Computed values

Cu1 Ga1 Se4 Zn2 in No. 38 by LDA -> calculated band gap 0.0 eV